Calculated properties

crystal  symmetry  case  method  remark  result
cadmoselite (CdSe)  -  under uniaxial strain of +0.5% in the [0001] direction  PET-OMat-S+D3(BJ) (machine-learned potential)  -  energy relative to the unstrained cell 0.132 meV/atom; uniaxial stress, positive in tension 0.293 GPa
MgHg3S3Se  Pm  -2% biaxial strain in the (001) plane  SevenNet-0 (machine-learned potential)  -  energy relative to the unstrained cell 4.032 meV/atom; mean in-plane stress, positive in tension -1.204 GPa
In<sub>4</sub>Se<sub>3</sub>S  -  nanosheet, +0.8% equibiaxial in-plane strain  PBE  -  energy relative to the unstrained cell 0.839 meV/atom; mean in-plane stress, positive in tension 0.501 N/m
Ge<sub>3</sub>Si  P-4m2, no. 115  shear strain of +3% between the [100] and [001] directions  PBEsol  -  energy relative to the unstrained cell 3.975 meV/atom; shear stress 1.911 GPa
Ni6GaBi  Pmm2  +1.5% biaxial strain in the (010) plane  PBE  -  energy relative to the unstrained cell 3.743 meV/atom; mean in-plane stress, positive in tension 3.351 GPa
Ge3Si3N8  Imm2  +2% biaxial strain in the (001) plane  PET-OMAD-S (machine-learned potential)  -  energy relative to the unstrained cell 11.00 meV/atom; mean in-plane stress, positive in tension 9.281 GPa
Ge5Si11  Pm  -1% biaxial strain in the (010) plane  r2SCAN  -  energy relative to the unstrained cell 2.851 meV/atom; mean in-plane stress, positive in tension -2.169 GPa
Bi<sub>3</sub>TeSe<sub>2</sub>  P-3m1, no. 164  (0001) in-plane biaxial strain of +1.5%  GFN1-xTB (tight binding)  -  energy relative to the unstrained cell 2.325 meV/atom; mean in-plane stress, positive in tension 0.878 GPa
Cu2NiPbS4  I-4  +1.6% uniaxial strain along [001]  SevenNet-0 (machine-learned potential)  -  energy relative to the unstrained cell 0.265 meV/atom; uniaxial stress, positive in tension 0.268 GPa
Ga<sub>2</sub>AlP<sub>3</sub>  C222, no. 21  (010) in-plane biaxial strain of +1.5%  PET-OMAD-S (machine-learned potential)  -  energy relative to the unstrained cell 3.238 meV/atom; mean in-plane stress, positive in tension 1.716 GPa
Zr<sub>3</sub>Sn  Fm-3m, no. 225  under uniaxial strain of +1.5% in the [111] direction  SevenNet-0 (machine-learned potential)  -  energy relative to the unstrained cell 1.231 meV/atom; uniaxial stress, positive in tension 1.094 GPa
Ti<sub>2</sub>PtPdSi<sub>2</sub>  Pmn2<sub>1</sub>, no. 31  (100) in-plane biaxial strain of +1%  PET-OMAD-S (machine-learned potential)  -  energy relative to the unstrained cell 1.996 meV/atom; mean in-plane stress, positive in tension 2.251 GPa
cubic SrTiO3  Pm-3m  -2.4% uniaxial strain along [110]  rigid-ion Morse (force field)  -  energy relative to the unstrained cell 5.830 meV/atom; uniaxial stress, positive in tension -6.549 GPa
Si-II  -  under uniaxial strain of +2.4% in the [110] direction  PBEsol  doubtful  energy relative to the unstrained cell 4.493 meV/atom
Au<sub>5</sub>Ag<sub>2</sub>  R-3m, no. 166  (0001) in-plane biaxial strain of -1.5%  EAM (force field)  -  energy relative to the unstrained cell 5.341 meV/atom; mean in-plane stress, positive in tension -3.508 GPa
L11 PtCu  R-3m  -1% biaxial strain in the (0001) plane  PET-MAD-S 1.6 (machine-learned potential)  -  energy relative to the unstrained cell 2.993 meV/atom; mean in-plane stress, positive in tension -3.611 GPa
HfZr<sub>7</sub>N<sub>8</sub>  I4/mmm, no. 139  under uniaxial strain of +2% in the [100] direction  PET-OMat-S (machine-learned potential)  -  energy relative to the unstrained cell 6.106 meV/atom; uniaxial stress, positive in tension 7.800 GPa
InAlSn<sub>2</sub>O<sub>6</sub>  R3, no. 146  +1% biaxial strain in (0001), no Poisson relaxation  PET-OMat-S+D3(BJ) (machine-learned potential)  -  energy relative to the unstrained cell 2.839 meV/atom; mean in-plane stress, positive in tension 3.588 GPa
NbVO<sub>5</sub>  Cc, no. 9  under uniaxial strain of +3% in the [001] direction  PBE  -  energy relative to the unstrained cell 3.040 meV/atom; uniaxial stress, positive in tension 2.938 GPa
berlinite-type GaPO<sub>4</sub>  -  +1.5% biaxial strain in (0001), no Poisson relaxation  SevenNet-0+D3(BJ) (machine-learned potential)  -  energy relative to the unstrained cell 1.433 meV/atom; mean in-plane stress, positive in tension 1.138 GPa
19H-SiC  P3m1, no. 156  (11-20) in-plane biaxial strain of +0.75%  PBEsol  -  energy relative to the unstrained cell 1.939 meV/atom; mean in-plane stress, positive in tension 4.038 GPa
Zn<sub>2</sub>GeSiN<sub>4</sub>  Pc, no. 7  under uniaxial strain of -1.5% in the [001] direction  PET-OMat-S (machine-learned potential)  -  energy relative to the unstrained cell 1.924 meV/atom; uniaxial stress, positive in tension -3.669 GPa
CrVO<sub>4</sub>  Cmmm, no. 65  under uniaxial strain of -2% in the [001] direction  SevenNet-l3i5 (machine-learned potential)  -  energy relative to the unstrained cell 3.403 meV/atom; uniaxial stress, positive in tension -5.415 GPa
MgZnO2  P4/mmm  +2% uniaxial strain along [100]  rigid-ion Morse (force field)  -  energy relative to the unstrained cell 2.993 meV/atom; uniaxial stress, positive in tension 5.083 GPa
Pt7Ni  P2/m  +2% biaxial strain in the (001) plane  MACE-MPA-0 (machine-learned potential)  -  energy relative to the unstrained cell 11.26 meV/atom; mean in-plane stress, positive in tension 5.570 GPa
SnGe<sub>2</sub>  P-6m2, no. 187  +2% biaxial strain in (0001), no Poisson relaxation  GFN1-xTB (tight binding)  -  energy relative to the unstrained cell 9.150 meV/atom; mean in-plane stress, positive in tension 2.642 GPa
B2 RbBr  -  under uniaxial strain of +0.75% in the [110] direction  r2SCAN  -  energy relative to the unstrained cell 0.116 meV/atom; uniaxial stress, positive in tension 0.165 GPa
calcite-type manganous carbonate  -  ε$_{biax}$ = -1.5% in the (10$\bar{1}$0) plane, all other strains zero  MACE-MPA-0 (machine-learned potential)  -  energy relative to the unstrained cell 3.396 meV/atom; mean in-plane stress, positive in tension -3.385 GPa
anti-Ruddlesden-Popper Sr<sub>4</sub>Sb<sub>2</sub>O  -  shear strain of +4.5% between the [100] and [001] directions  vdW-DF2  -  energy relative to the unstrained cell 4.945 meV/atom; shear stress 1.101 GPa
TaP  I41md  -3% uniaxial strain along [100]  PET-OMAD-S (machine-learned potential)  -  energy relative to the unstrained cell 10.49 meV/atom; uniaxial stress, positive in tension -7.329 GPa
h-BN  -  (0001) in-plane biaxial strain of +2.4%  rVV10  -  energy relative to the unstrained cell 32.17 meV/atom; mean in-plane stress, positive in tension 22.29 GPa
GeSi9  Imm2  +4.5% shear strain between [100] and [001]  GFN1-xTB (tight binding)  -  energy relative to the unstrained cell 7.950 meV/atom; shear stress 2.523 GPa